1. Nb$_2$VTaO$_{10}$ (Cm): LDA+U (remark: doubtful: it includes the strain energy of another functional's geometry) energy of mixing from TaNbO5 and VNbO5 in the C2/m structure 12.81 meV/atom